Crystal, Space group, System, Theory, Remark, Result
monoclinic Ga2O3, -, "V_Ga center, at the Ga site with 4 O neighbors (average distance 1.84 Å), spin moment 1 μB in the 0 charge state and 2 μB in the -1 charge state, with the 0 charge state in a metastable structure", HSE06, one charge is never the lowest (negative U); may be a broken-symmetry spin state; the host also self-traps holes; such energies were too low in their lab check, vertical emission energy for radiative hole capture at charge state -1 0.14 eV; vertical photoionization energy for hole emission from charge state 0 2.66 eV
GaN, -, "Mn_Ga–V_Ga complex, total spin moment of 5 μB in the 0 charge state and 4 μB in the -1 charge state", DD-r²SCAN, the spin is unsure; such values missed their lab check, "vertical transition energy for radiative electron capture, initial charge state 0 1.33 eV; vertical electron photoionization energy of the defect in charge state -1 2.54 eV; vertical emission energy for radiative hole capture at charge state -1 1.15 eV; vertical photoionization energy for hole emission from charge state 0 2.36 eV"
m-HfO2, -, "Cu_Hf center, net spin moment: 2 μB for charge -1, 1 μB for charge -2, metastable defect configuration for charge -1", r2SCAN, such energies were too low in their lab check, "vertical transition energy for radiative electron capture, initial charge state -1 2.18 eV"
diamond cubic Si, Fd-3m, "Ge on Si's site next to a vacancy of Si, net spin 1 μB at charge +1 and 0 μB at charge 0", DD-r²SCAN, the spin is unsure; a lower electronic state was found; such values missed their lab check, "vertical transition energy for radiative electron capture, initial charge state +1 0.43 eV; vertical photoionization energy for hole emission from charge state +1 0.72 eV"
β-Si3N4, -, "Hf_Si center, total spin moment of 0 μB in the 0 charge state and 1 μB in the -1 charge state", HSE06, such energies were too low in their lab check, "vertical transition energy for radiative electron capture, initial charge state 0 0.20 eV; vertical electron photoionization energy of the defect in charge state -1 2.13 eV; vertical emission energy for radiative hole capture at charge state -1 3.64 eV; vertical photoionization energy for hole emission from charge state 0 5.57 eV"
alpha-quartz SiO2, P3221, "Pd_Si center, net spin moment: 2 μB for charge 0, 1 μB for charge -1, metastable defect configuration for charge 0", HISS, a lower state was found; such values missed their lab check, "vertical transition energy for radiative electron capture, initial charge state 0 4.80 eV; vertical electron photoionization energy of the defect in charge state -1 6.96 eV; vertical emission energy for radiative hole capture at charge state -1 2.02 eV; vertical photoionization energy for hole emission from charge state 0 4.17 eV"
zinc-blende Si0.5Ge0.5, F-43m, "Co_Si center, alloy with ordered site occupancy, spin-only moment 2 μ_B at charge state -1, 3 μ_B at charge state -2", DD-r²SCAN, such values missed their lab check, "vertical transition energy for radiative electron capture, initial charge state -1 0.37 eV; vertical electron photoionization energy of the defect in charge state -2 0.54 eV; vertical emission energy for radiative hole capture at charge state -2 0.56 eV; vertical photoionization energy for hole emission from charge state -1 0.73 eV"
monoclinic ZrO2, P21/c, "Rh on Zr's site, net spin 1 μB at charge -4 and 0 μB at charge -5, in a metastable form at charge -4", r2SCAN, one charge is never the lowest (negative U); it has rearranged away from the named sites; a lower electronic state was found; the host also self-traps holes; such energies were too low in their lab check, vertical emission energy for radiative hole capture at charge state -5 2.66 eV
InGaZnO4, P2/m, "V_Zn center, ordered cation arrangement, net magnetization 1 μB (q = -1), 0 μB (q = -2)", DD-r²SCAN, one charge is never the lowest (negative U); such values missed their lab check, "vertical transition energy for radiative electron capture, initial charge state -1 1.08 eV; vertical electron photoionization energy of the defect in charge state -2 3.35 eV; vertical emission energy for radiative hole capture at charge state -2 0.73 eV; vertical photoionization energy for hole emission from charge state -1 3.00 eV"
Ge, -, "C_i center, total spin moment of 0 μB in the 0 charge state and 1 μB in the -1 charge state", HISS, the spin is unsure; a lower electronic state was found; such values missed their lab check, "vertical transition energy for radiative electron capture, initial charge state 0 0.09 eV; vertical photoionization energy for hole emission from charge state 0 0.97 eV"
GaP, -, "W_Ga center, total spin moment of 1 μB in the 0 charge state and 0 μB in the -1 charge state", HSE06, such energies were too low in their lab check, "vertical transition energy for radiative electron capture, initial charge state 0 0.63 eV; vertical electron photoionization energy of the defect in charge state -1 0.80 eV; vertical emission energy for radiative hole capture at charge state -1 1.46 eV; vertical photoionization energy for hole emission from charge state 0 1.62 eV"
4H-SiC, -, "W_i center, total spin moment of 0 μB in the +2 charge state and 1 μB in the +1 charge state", DD-r²SCAN, such values missed their lab check, "vertical transition energy for radiative electron capture, initial charge state +2 1.73 eV; vertical electron photoionization energy of the defect in charge state +1 2.62 eV; vertical emission energy for radiative hole capture at charge state +1 0.88 eV; vertical photoionization energy for hole emission from charge state +2 1.77 eV"
hexagonal La2O3, P-3m1, "Mn_La center, total spin moment of 2 μB in the +4 charge state and 1 μB in the +3 charge state", DD-r²SCAN, the spin is unsure; may be a broken-symmetry spin state; such values missed their lab check, "vertical transition energy for radiative electron capture, initial charge state +4 3.89 eV"
alpha-Al2O3, R-3c, "Os on Al's site, net spin 2 μB at charge +3 and 3 μB at charge +2", HISS, such values missed their lab check, "vertical transition energy for radiative electron capture, initial charge state +3 7.86 eV; vertical photoionization energy for hole emission from charge state +3 1.59 eV"
bixbyite In2O3, Ia-3, "Cr on In's site, on the In site with 6 O neighbours at a mean 2.18 Å, net spin 2 μB at charge +1 and 3 μB at charge 0, in a metastable form at charge +1", HISS, such values missed their lab check, "vertical transition energy for radiative electron capture, initial charge state +1 1.43 eV; vertical electron photoionization energy of the defect in charge state 0 3.48 eV"